Computed values

Task: estimate the r2SCAN meta-GGA result for C1 Zn3 Zr3 in Fd-3m.
Answer: maximum phonon energy 70 meV

Q: What does r2SCAN meta-GGA give for La3 O1 Sn1 in Pm-3m?
A: The maximum phonon energy is 43 meV.

Q: What does r2SCAN meta-GGA give for B1 C1 Ni1 Zr1 in P4/nmm?
A: The maximum phonon energy is 130 meV.

Task: estimate the r2SCAN meta-GGA result for Ti2ZnN MAX phase.
Answer: maximum phonon energy 77 meV

Task: estimate the r2SCAN meta-GGA result for TiCuGe in Pnma.
Answer: maximum phonon energy 36 meV

Q: What does r2SCAN meta-GGA give for Sc1 Sn2 in I41/amd?
A: The maximum phonon energy is 28 meV.

Q: What does r2SCAN meta-GGA give for Sc4ZrN5 in Immm?
A: The maximum phonon energy is 79 meV.